[r²SCAN] monoclinic Ni5Co3 (space group No. 10), neutral Co-on-Ni antisite defect (site 1 of 3), Ni-rich environment, 32 atoms per supercell: formation energy = 0.08 eV
[HISS] monoclinic PrSr2SbO6 (space group No. 14) (remark: doubtful): calculated widest gap near the Fermi level = 4.713 eV
[GAM] LaCrP2O8 (space group P-3), neutral P vacancy, 36-atom cell: net spin moment of the cell = 4 μB, largest spin moment on one atom = 1.638 μB
[HSE06] Ta4WRu, (110) film, about 9 Å thick: work function = 4.72 eV
[LDA] (1 0 0) orthorhombic ordered Hg0.5Zn0.5Se0.5Te0.5 surface (space group No. 31), 8.5 Å thick: ionization potential = 5.30 eV
[rSCAN] cubic ordered K0.5Na0.5TaO3 (space group No. 225), Li replacing Na, 1 in every 4 substituted (remark: doubtful: it includes the strain energy of another functional's geometry): substitution energy = 0.13 eV
[HSE06] W (space group Pm-3n), Zr substituting for W (12-fold site), 1 in 32: substitution energy = 1.56 eV
[r²SCAN] tetragonal GaMnGe (space group No. 129), Fe replacing Mn, 1 in every 8 substituted: lattice constant a = 4.013 Å, lattice constant c = 5.892 Å, mean distance from the doped site to its 12 nearest neighbours = 2.679 Å, change in volume per atom = -1.165 %